Calculated properties

Calculations on a H interstitial complexed with a H interstitial in alpha-alumina in R-3c, no. 167 (charge +1, spin 1/2, about C1 symmetry, nucleus: O with 1 H at 1.76 Å and 4 Al at 1.87 to 2.01 Å, 1.76 Å from the atom with the most spin) with r2SCAN on HSE06 geometries (remark: this charge is never the stable one; in a test radical the isotropic part was over 25% off the all-electron value) yield an isotropic ¹⁷O hyperfine coupling a of -60.3 MHz and an axial ¹⁷O hyperfine coupling b (A∥ = a + 2b) of -16.8 MHz.